Ti2FeCo2 (Immm), -2% uniaxial strain along [001] / GGA-PBEsol / total magnetic moment per atom 0.2 Bohr magnetons per atom
Be5Fe (F-43m) / HSE12s / total magnetic moment per atom 0.4 Bohr magnetons per atom
MnCo5Sb (P4/mmm) / r²SCAN (remark: doubtful: it relaxed to a cell whose proportions differ from the given one's by over 8%) / total magnetic moment per atom 1.7 Bohr magnetons per atom
Hf2TiCr3C2 (P3m1) / LDA (remark: doubtful: the smearing may have much effect on the result) / total magnetic moment per atom 0.0 Bohr magnetons per atom
ScFeGe (I4/mmm), spins alternating (001) planes / AM05 / total magnetic moment per atom 0.0 Bohr magnetons per atom
Ti2Cu3 (I4/mmm) / WC / total magnetic moment per atom 0.1 Bohr magnetons per atom
manganese aluminum boride MAB phase, +1% uniaxial strain along [001] / GGA-PBEsol / total magnetic moment per atom 0.2 Bohr magnetons per atom
CsUCuSe3 (Cmcm), +1.5% biaxial strain in the (100) plane / SOGGA11 / total magnetic moment per atom 0.3 Bohr magnetons per atom
TiMn2Te6 (C2/m) / TM / total magnetic moment per atom 0.6 Bohr magnetons per atom
VAu3 (Pm-3m), on the lattice of VRh3 / HSE / total magnetic moment per atom 1.0 Bohr magnetons per atom
Ni2FeCo (I-4m2) / r²SCAN / total magnetic moment per atom 1.5 Bohr magnetons per atom
Ta2RhAuCo2Cd2 (P-4m2) / GGA-PBEsol / total magnetic moment per atom 0.1 Bohr magnetons per atom
Cu4NiSi2S7 (C2), at 3 GPa / HSE / total magnetic moment per atom 0.1 Bohr magnetons per atom
Cr2TaZrC4 (P2/m) / r2SCAN+rVV10 (remark: not the ground state) / total magnetic moment per atom 0.5 Bohr magnetons per atom
Mn5Ni6Al (Immm) / TM / total magnetic moment per atom 1.8 Bohr magnetons per atom
Mn2Co3NiAu2N (Fmm2), -2.25% biaxial strain in the (001) plane / r²SCAN / total magnetic moment per atom 1.4 Bohr magnetons per atom
MnFe3 (R-3m) / GGA-PBEsol / total magnetic moment per atom 1.8 Bohr magnetons per atom
CuCo5 (Cmmm), +1.5% biaxial strain in the (100) plane / LDA / total magnetic moment per atom 1.3 Bohr magnetons per atom
LaCoO3 (Imma), at 6 GPa / HSE / total magnetic moment per atom 0.0 Bohr magnetons per atom; vs observed: LaCoO3 (phase not stated): saturation moment per atom = 0.14 μB (epitaxial film under tensile strain)
copper molybdate (C2/c) / vdW-DF / total magnetic moment per atom 0.2 Bohr magnetons per atom
HfV2In (P4/mmm), on the lattice of HfZr2In / GGA-PBEsol / total magnetic moment per atom 0.7 Bohr magnetons per atom
TiFePtNi (P4mm) / WC / total magnetic moment per atom 0.7 Bohr magnetons per atom
FePt2Ga (I4/mmm) / GGA-PBEsol / total magnetic moment per atom 0.8 Bohr magnetons per atom
Co2Ru4Ni6Cu3 (C2/m), -2.25% uniaxial strain along [010] / r²SCAN / total magnetic moment per atom 0.5 Bohr magnetons per atom
HfTiMoS6 (R3) / rVV10 / total magnetic moment per atom 0.2 Bohr magnetons per atom
chromium diboride (Cmmm), spins 90° spiral / LDA / total magnetic moment per atom 0.0 Bohr magnetons per atom
NbNi2Fe (P4/mmm) / HSE / total magnetic moment per atom 0.5 Bohr magnetons per atom
Pd6NiBi (P4/mmm) / MS-B86bl / total magnetic moment per atom 0.2 Bohr magnetons per atom
CoRuAl (P3m1) / LDA / total magnetic moment per atom 0.5 Bohr magnetons per atom
FeTl3 (P42/mnm) / HSE / total magnetic moment per atom 0.7 Bohr magnetons per atom
Co3AsO8 (R-3m), at 5 GPa / r²SCAN / total magnetic moment per atom 0.2 Bohr magnetons per atom
RuPtCoAl3 (P4mm), +1.5% biaxial strain in the (001) plane / GGA-PBEsol / total magnetic moment per atom 0.0 Bohr magnetons per atom